Calculated properties

r2SCAN+rVV10 run on dicobalt hexacarbonyl tert-butylacetylene adsorbed on bare RuAl(110), molecularly adsorbed at 1.00 per nm² (remark: partly dissociated, with a bond stretched by over 18%; at best metastable, as a reacted form is lower in r2SCAN+rVV10) finished: surface deformation energy = 0.88 eV, deformation energy of the adsorbate = 8.22 eV, interaction energy of the strained adsorbate and surface in the distortion/interaction analysis = -15.43 eV, change in nonlocal dispersion energy on adsorption = -1.51 eV
r2SCAN+rVV10 run on CH₄ on clean Ni(100), molecularly adsorbed at 1.04 per nm² finished: surface deformation energy = 0.06 eV, deformation energy of the adsorbate = 0.03 eV, interaction energy of the strained adsorbate and surface in the distortion/interaction analysis = -0.28 eV, change in nonlocal dispersion energy on adsorption = -0.15 eV, ΔZPVE upon adsorption = 0.00 eV, ω_max of the adsorbate (harmonic) = 3158 1/cm
r2SCAN+rVV10 run on trisilylamine adsorbed on fluorinated bixbyite Y2O3(111), with 3.1 bridging F per nm², coverage 0.52 per nm², intact finished: surface deformation energy = 0.65 eV, deformation energy of the adsorbate = 2.25 eV, interaction energy of the strained adsorbate and surface in the distortion/interaction analysis = -4.44 eV, change in nonlocal dispersion energy on adsorption = -0.47 eV
r2SCAN+rVV10 run on Hf(NEtMe)4 adsorbed on Ge(100)-(2×1), with one Cl on each dimer atom, coverage 0.39 per nm², intact (remark: the gap nearly closes, so it's sensitive to the cell and method; at best metastable, as a reacted form is lower in r2SCAN+rVV10) finished: surface deformation energy = 0.03 eV, deformation energy of the adsorbate = 0.09 eV, interaction energy of the strained adsorbate and surface in the distortion/interaction analysis = -0.82 eV, change in nonlocal dispersion energy on adsorption = -0.55 eV
r2SCAN+rVV10 run on F₂ adsorbed on fluorinated rutile TiO₂(110) with 5.2 terminal and 5.2 bridging F per nm², molecularly adsorbed at 0.87 per nm² (remark: the surface is metastable, as it has a lower form; at best metastable, as a reacted form is lower in r2SCAN+rVV10) finished: surface deformation energy = 0.00 eV, deformation energy of the adsorbate = 0.00 eV, interaction energy of the strained adsorbate and surface in the distortion/interaction analysis = -0.16 eV, change in nonlocal dispersion energy on adsorption = -0.09 eV, ΔZPVE upon adsorption = 0.02 eV, ω_max of the adsorbate (harmonic) = 1035 1/cm
r2SCAN+rVV10 run on atomic N adsorbed on GaN(0001), with three Cl for every four top Ga atoms, coverage 0.95 per nm² (remark: the slab has an unscreened polarization field; at best metastable, as a reacted form is lower in r2SCAN+rVV10; a bond of the surface opens) finished: surface deformation energy = 3.21 eV, interaction energy of the strained adsorbate and surface in the distortion/interaction analysis = -4.92 eV, change in nonlocal dispersion energy on adsorption = -0.11 eV, ΔZPVE upon adsorption = 0.12 eV, ω_max of the adsorbate (harmonic) = 1185 1/cm
r2SCAN+rVV10 run on N₂H₄ on the fully Si–H terminated Si(110) surface, molecularly adsorbed at 0.80 per nm² finished: surface deformation energy = 0.02 eV, deformation energy of the adsorbate = 0.00 eV, interaction energy of the strained adsorbate and surface in the distortion/interaction analysis = -0.28 eV, change in nonlocal dispersion energy on adsorption = -0.13 eV, ΔZPVE upon adsorption = 0.03 eV, ω_max of the adsorbate (harmonic) = 3545 1/cm
r2SCAN+rVV10 run on O₂ on the (101) surface of α-cristobalite SiO₂ carrying 4.9 Si–H groups per nm², molecularly adsorbed at 0.61 per nm² (remark: at best metastable, as a reacted form is lower in r2SCAN+rVV10) finished: surface deformation energy = 0.00 eV, deformation energy of the adsorbate = 0.00 eV, interaction energy of the strained adsorbate and surface in the distortion/interaction analysis = -0.14 eV, change in nonlocal dispersion energy on adsorption = -0.09 eV, ΔZPVE upon adsorption = 0.02 eV, ω_max of the adsorbate (harmonic) = 1622 1/cm
r2SCAN+rVV10 run on CO on p(2×2)-O/Pt(111), 0.25 ML O in fcc hollows, molecularly adsorbed at 0.94 per nm² (remark: at best metastable, as a reacted form is lower in r2SCAN+rVV10; a bond of the surface opens) finished: surface deformation energy = 2.30 eV, deformation energy of the adsorbate = 0.24 eV, interaction energy of the strained adsorbate and surface in the distortion/interaction analysis = -4.38 eV, change in nonlocal dispersion energy on adsorption = -0.14 eV, ΔZPVE upon adsorption = 0.11 eV, ω_max of the adsorbate (harmonic) = 1790 1/cm
r2SCAN+rVV10 run on ZrCl₄ on clean Nb(110), molecularly adsorbed at 0.81 per nm² (remark: partly dissociated, with a bond stretched by over 18%) finished: surface deformation energy = 0.90 eV, deformation energy of the adsorbate = 5.41 eV, interaction energy of the strained adsorbate and surface in the distortion/interaction analysis = -10.44 eV, change in nonlocal dispersion energy on adsorption = -0.79 eV, ΔZPVE upon adsorption = 0.01 eV, ω_max of the adsorbate (harmonic) = 252 1/cm
r2SCAN+rVV10 run on SiHCl₃ on clean Al(111), molecularly adsorbed at 0.91 per nm² (remark: partly dissociated, with a bond stretched by over 18%; at best metastable, as a reacted form is lower in r2SCAN+rVV10) finished: surface deformation energy = 0.17 eV, deformation energy of the adsorbate = 4.17 eV, interaction energy of the strained adsorbate and surface in the distortion/interaction analysis = -5.03 eV, change in nonlocal dispersion energy on adsorption = -0.33 eV, ΔZPVE upon adsorption = -0.03 eV, ω_max of the adsorbate (harmonic) = 2190 1/cm
r2SCAN+rVV10 run on SiMe3(NMe2) adsorbed on chlorinated α-Al2O3(0001), with 5.1 terminal Cl and 5.1 bridging OH per nm², molecularly adsorbed at 0.73 per nm² finished: surface deformation energy = 0.00 eV, deformation energy of the adsorbate = 0.01 eV, interaction energy of the strained adsorbate and surface in the distortion/interaction analysis = -0.34 eV, change in nonlocal dispersion energy on adsorption = -0.26 eV